Simulation summary

formula; symmetry; system; functional; formation energy [eV per atom]
LiPt2Ag2; R-3m; -; rev-vdW-DF2; -0.25
Ca2TaN3; Cmc2_1; -; DFT (r2SCAN); -1.48
LaSbSiO6; P2_1/m; -; DFT (r2SCAN); -2.57
HgNiAsO4; P-1; -; r²SCAN+U; -1.22
Zn2I3Cl3; C2; -; r²SCANh; -0.93
ScNbO4; P-421m; no spin; DFT (r2SCAN); -3.33
ZnV4S8; F-43m; -; DFT (r2SCAN); -1.14
Ba3Mn7O10; Pmmm; -; r²SCAN+U; -2.25